Compound & Symmetry & System & expt. & Method & Remark & Result \\
\hline
monoclinic Nb2O5 & P2/m & - & Nb2O5 (orthorhombic, Pbam): band gap 3.5 eV & HSE06@PBE & - & theoretical minimum direct energy gap 4.327 eV \\
YScInN3 & P-3m1 & P-3m1 order with 0% unlike pairs & - & LAK & doubtful: it includes the strain energy of another functional's geometry & energy difference ΔE with respect to the P3m1 ordered configuration -0.169 meV/atom \\
Re3S5Se & - & sheet & - & DFT-PBE & - & DOS within ~0.2 eV of E_F 0.316 states/eV per atom \\
rhombohedral Al4C5Zr2 & R-3m & - & - & optB88-vdW & - & DOS within ~0.4 eV of E_F 0.167 states/eV per atom \\
Li2Mn3GaO8 & R-3m & - & - & LAK & - & DOS within ~0.4 eV of E_F 0.244 states/eV per atom; spin polarization ratio near the Fermi energy -50.80 %; largest on-site spin moment 2.610 μ_B \\
trigonal Al2AsGaSb2 & P3m1 & biaxially strained by +3% in the (10-10) plane & - & PBEsol+D3(BJ) & - & volume 27.5 Å³/atom \\
cubic Ba2O6SnTi & Fm-3m & +2% axial strain in the [001] direction & - & DFT-PBEsol & - & strain energy 3.599 meV/atom; uniaxial stress σ (positive in tension) 4.405 GPa \\
tetragonal InS & I4/mcm & under uniaxial strain of +2.25% in the [110] direction, other dimensions fixed & - & DFT-PBEsol & - & strain energy 1.532 meV/atom; uniaxial stress σ (positive in tension) 0.941 GPa \\